formula, system, functional, spin population summed over all Al atoms [electrons], spin population summed over all Ca atoms [electrons], spin population summed over all Mg atoms [electrons], spin population summed over all N atoms [electrons]
wurtzite AlN, "(Mg_Al–Ca_Al) defect complex, charge -1, spin 1/2, about Cs symmetry", DD-PBE0 on HSE06 geometries, 0.00, 0.05, 0.00, 0.95